Simulation summary

1. Be-Ge codoped zincblende GaN with 16.7% and 16.7% of the cations replaced, respectively, 0 GPa, Ga32Be8Ge8N48 quasirandom supercell, single configuration: r²SCAN+rVV10 N effective coordination number 3.9, mean bond length around N 1.898 angstrom
2. wet-etch cleavage of the Si-C bond of SiF3-CH2F by HF2⁻ in water (cluster stand-in for an as-deposited or plasma-exposed low-k film), 3 added explicit waters, c(etchant) = 1 mol/L, along the associative path: r²SCAN-D4/SMD//B3LYP-D4 (remark: this method missed its lab check) ΔG for forming the first intermediate, an adduct, from the separate reactants at 25 °C -33.2 kJ mol⁻¹, G_rel of the second TS (H transfer and Si–F bond formation, 25 °C, zero at the isolated reactants) -7.6 kJ mol⁻¹, Gibbs free energy of the second intermediate (adduct) relative to the separated reactants at 25 °C -22.0 kJ mol⁻¹, Gibbs energy of the third transition state relative to the separated reactants (Si-C breaks and 2 H transfers, 25 °C) 51.7 kJ/mol, ΔG of the product complex vs. separated reactants (25 °C) -160.9 kJ mol⁻¹
3. θ-Al2O3 [C2/m], vacancy of Al next to interstitial H, charge +1, spin 3/2, on the Al site with 4 O at a mean 1.77 Å, about Cs symmetry, nucleus: Al with 6 O at 1.84 to 1.96 Å, part of the defect, 3.49 Å from the atom with the most spin: HSE06 (remark: the isotropic part lacks core polarization) smallest-magnitude principal value of the ²⁷Al hyperfine tensor -19.4 MHz, intermediate-magnitude principal value of the ²⁷Al hyperfine tensor -20.4 MHz, largest-magnitude principal component of A(²⁷Al) -20.9 MHz
4. rhenium [P6_3/mmc, #194], suspended (10-10)-oriented film, 1.91 nm in thickness,, 16-atomic-layer slab, both surfaces Re-terminated and cut 0.80 Å above the next layer, T = 300 K, transport along [1-210], projected onto atomic spheres: r2SCAN ballistic conductance projected onto layer 1 from the top, normalized to the total 9.1 %, ballistic conductance projected onto layer 2 from the top, normalized to the total 6.4 %, ballistic conductance projected onto layer 3 from the top, normalized to the total 6.8 %, ballistic conductance projected onto layer 4 from the top, normalized to the total 5.1 %, ballistic conductance projected onto layer 5 from the top, normalized to the total 5.6 %, ballistic conductance projected onto layer 6 from the top, normalized to the total 5.5 %
5. amorphous ternary oxide containing gallium and zinc in a mole ratio of 1 to 2, O atom (bonded to 4 Zn; 3.63 Å from the defect) at an O vacancy (charge +2; the missing O was bonded to 1 Ga and 3 Zn; nearest metals Zn at 2.5 Å, Zn at 2.7 Å, Zn at 2.8 Å, Zn at 2.9 Å and Ga at 3.0 Å): r2SCAN (remark: not checked against measurements; a learned potential made the glass; includes a lasting rearrangement of the glass; without the cell's charged background, about 0.2 eV higher per unit of positive charge; with the core hole its sign may differ) O 1s BE shift (initial state only) vs. mean O BE of the defect-free film -0.47 eV, initial-state contribution to the O 1s binding energy shift, referenced to the same atom with no defect present -0.48 eV
6. intergranular diffusion of nitrogen along the Σ5(210)[001] symmetrical tilt boundary of bcc tungsten: r2SCAN (remark: this method missed its lab check) segregation energy, E_seg, with respect to the most stable bulk site in W (negative for attraction) -2.94 eV
7. bare Rh(111), reaction BH3 → BH2* + H* (dissociative adsorption), 0.99 nm² cell: r²SCAN+rVV10 (remark: this method missed its lab check on barriers; a higher saddle may lie on the way; a lower path may exist; other bonds change too; r2SCAN+rVV10's magnetism here may be an artefact; the saddle covers only a later part of the step; the saddle covers only part of the step) backward reaction barrier 0.21 eV
8. trimolybdenum silicide [Pm-3n, #223], Ta diffusion by exchange with a vacancy, substitutional on the Mo site, paired with V_Mo: r2SCAN Bader atomic charge of tantalum in the transition-state configuration 0.79 e, μ(Ta) at the transition state 0 μB, defect relaxation volume in the saddle-point configuration 0.2 Å³, minimum Ta-Mo distance at the transition state 2.47 angstrom, minimum Ta-Si distance at the transition state 2.65 angstrom
9. β-Si3N4(0001) surface with 6.0 NH2/nm² and 6.0 NH/nm², reaction N-SiH2(NEt2)* + NH2 → N-SiH(NH2)(NEt2)* + H (ligand's substitution by a radical; following N-H* + SiH2(NEt2)2 → N-SiH2(NEt2)* + HNEt2; the grafted Si is bonded to one NH of the surface), surface supercell of 1.50 nm²: RPBE//r²SCAN+rVV10 (remark: not checked against measurements; a barrierless path may exist; a higher saddle may lie on the way; a lower path may exist; an electron probably moves on adsorption; the surface has already gained unpaired spins) forward reaction barrier from the adsorbed state 0.35 eV
10. ordered Mg0.5Zn0.5Se [P-4m2, #115], interstitial W atom, ordered alloy: r²SCAN+rVV10 (remark: the spin is unsure; a lower state may be missing) number of unpaired electrons per defect of charge +3 3, number of unpaired electrons per defect of charge +2 2, number of unpaired electrons per defect of charge +1 1, number of unpaired electrons per defect of charge 0 0.0, number of unpaired electrons per defect of charge -1 1, local magnetic moment on the W atom in charge state +3, within its PAW sphere 2.41 μB
11. amorphous ternary oxide containing indium and gallium in a mole ratio of 2 to 1, In atom (bonded to 6 O; 3.22 Å from the defect) at an O vacancy (charge 0; the missing O was bonded to 2 In and 1 Ga; nearest metals Ga at 1.7 Å, In at 1.9 Å, In at 2.4 Å, In at 3.0 Å and Ga at 3.1 Å): HSE06 on r²SCAN geometries (remark: such values missed their lab check, which had only other elements; a learned potential made the glass; the sign means little, as η is near 1) C_Q (e²qQ/h) of ¹¹⁵In -244 MHz
12. reaction Ir(MeCp)(chd)* → Ir(cyclo[CH2CHCHCHCHCH])(MeCp)* + H* on Ir(111), chd: 1,3-cyclohexadiene: harmonic transition-state theory on RPBE//rev-vdW-DF2 (remark: an adsorbate's ring lies on the surface, and has nearly left its metal) log10(k_rev/s⁻¹) at 300 °C, per site at unit coverages 3.3
13. Si0.5Ge0.5(100)-(2×1), with one Cl on each dimer atom, C atom (in C5H5; bonded to 2 C, and to Si of the surface) of reacted MgCp2 (turned into C10H10ClMg (with Cl from the slab, on Cl and Si)), coverage 0.82 per nm²: r²SCAN ΔSCF on r²SCAN+rVV10 geometries (remark: not checked against measurements; one random arrangement of the alloy; other products may be lower; less sure, as electrons probably drifted into a level that the hole pulls down) shift in carbon 1s binding energy from that of carbon bonded to H, 2 C and Mg in gaseous bis(cyclopentadienyl)magnesium -0.72 eV, final-state relaxation contribution to the C 1s core-level binding-energy shift vs. gaseous MgCp2 (C bonded to H, 2 C and Mg) -2.19 eV
14. Al vacancy near the pseudomorphic Al0.5Ga0.5N/GaN(0001) interface, interface 2: N-polar GaN(000-1) in contact with Al0.5Ga0.5N, site 1.0 Å into Al0.5Ga0.5N with 4 N neighbours: TASK (remark: one site in one model; a metastable level in HSE06; the defect moves or rebonds away from this site; not converged with the cell's size; the same calculation in HSE06 missed its lab check) (+3/+2) charge transition level above the VBM of GaN 0.45 eV
15. amorphous In-Zn oxide (In:Zn = 5:1), In atom (bonded to 5 O; 3.08 Å from the defect) at an O vacancy holding one H (charge -1; as H on metal; the missing O was bonded to 3 In; nearest metals In at 1.8 Å, In at 2.1 Å, In at 2.4 Å, In at 3.4 Å and In at 3.6 Å): r2SCAN (remark: such values missed their lab check, which had only other elements; a learned potential made the glass; it may ionize in a larger cell; metals trap two of the electrons, and in HSE06 such forms are almost never as stable as charge +1) C_Q (e²qQ/h) of ¹¹⁵In -155 MHz, η (EFG) 0.68
16. ZrO2(-111) (monoclinic, clean surface), Al atom (bonded to 3 Cl, and to O of the surface) of intact adsorbed AlCl3, θ = 0.75 nm⁻²: PBEsol ΔSCF on r²SCAN+rVV10 geometries (remark: its lab check passed, but had no case like this; its calibration, in a metal, may not carry over; at best metastable, as a reacted form is lower) EB(Al 2p3/2) (adsorbate-free surface E_vac = 0, calibrated to one experimental line) 79.51 eV